{"formula": "monoclinic Ba₆S₅Te", "sg": "C2/m, #12", "case": "neutral hydrogen at an interstitial site, supercell size: 36 atoms", "xc": "LDA", "net spin magnetization integrated over the cell [μ_B]": 1, "maximum site-projected spin moment [μ_B]": 0.130}
{"formula": "CaAuSb", "case": "(10-10) film, about 8 Å thick, with In for the outermost Au", "xc": "N12-SX", "remark": "doubtful: this k-mesh is coarse for a metal", "vacuum work function [eV]": 4.47}